Simulation summary

PBEsol gives the Ba-Zn-Cd-Ga compound BaZnCdGa2 (C2, no. 5) a volume of 23 Å³/atom. rVV10 gives the point defect P_Se (next to 1 Ta and 2 W) in tantalum niobium tungsten selenide Ta2NbWSe8 (Pmm2, no. 25) (site fraction 1/16) a density of states within about 0.4 eV of the Fermi level of 0.599 states/eV per atom. PBEsol predicts that the (10-10) surface of KBiS2 (P-3m1) (10.5 Å film) has a surface energy of 0.3 J/m2. LDA predicts that the (100) face of NbTe4 (niobium tetratelluride) (P4/mcc, no. 124) (film thickness 13.0 Å) has a work function of 4.9 eV. r²SCAN gives the (001) surface of Ni3P (Cmcm) (16.4 Å film) a density of states within about 0.2 eV of the Fermi level of 0.529 states/eV per atom. r²SCAN predicts that the point defect Hg_Cd (next to 2 S and 2 Se) in ordered Cd0.75Zn0.25S0.75Se0.25 (Amm2, no. 38) (site fraction 1/12) has a lattice constant a of 4.100 Å, a lattice constant b of 8.251 Å, a lattice constant c of 11.67 Å, a mean distance from the doped site to its 4 nearest neighbours of 2.580 Å and a change in volume per atom of 0.151 %. GW (G0W0 from r2SCAN) gives a neutral B vacancy (site 1 of 3) in Al2B5N7 (Cm) (42-atom cell) (remark: doubtful) a theoretical widest gap near the Fermi level of 1.423 eV. HSE06 gives the point defect P_Se (site 4 of 4) in MgZn2Se2Te (P3m1, no. 156) (site fraction 1/12) a theoretical widest gap near the Fermi level of 1.699 eV and a theoretical gap between filled and empty levels of 0.000 eV. HSE06+D3(BJ) predicts that the point defect P_S (site 1 of 3) in NbW3S3Se5 (P3m1, no. 156) (site fraction 1/9) has a substitution energy of 2.0 eV. r²SCAN predicts that FrGaSSe(100) surface (P-1, no. 2) (film thickness 16.6 Å) has an electron affinity of 2.6 eV. PET-MAD-S 1.6 (machine-learned potential) predicts that the Ca-Pt-Al compound CaPtAl2 (R3m, no. 160) has an elastic constant C44 of 29.93 GPa, a Poisson's ratio (Hill average) of 0.259, a longitudinal speed of sound in a polycrystal of 4.675 km/s, a transverse speed of sound in a polycrystal of 2.668 km/s and an elastic Debye temperature of 317.2 K. r2SCAN+SOC gives the neutral point defect V_Hf (site 1 of 2) in ordered Hf0.4Zr0.4Ti0.2N (I4mm, no. 107) (50-atom cell, chemical potentials of the pure elements) (remark: doubtful: it includes the strain energy of another functional's geometry) a formation energy of 1.6 eV. r2SCAN+SOC gives the potassium rubidium rhenium bromide KRbReBr6 (F-43m, no. 216) (remark: not the ground state) a hole mass (harmonic mean over directions) of 1.883 m_e, a largest spin moment on one atom of 2.425 μB and a largest orbital moment on one atom, in size of 0.017 μB. HSE06 gives calcite lutetium borate (R-3c, no. 167) a theoretical band gap of 7.0 eV. r²SCAN predicts that the (101) surface of Ti2Ag (I4/mmm) (11.3 Å film) has a density of states within about 0.2 eV of the Fermi level of 0.921 states/eV per atom. PBEsol predicts that Sc4SiTe3(100) surface (I4/mmm, no. 139) (film thickness 5.7 Å) has a work function of 3.8 eV.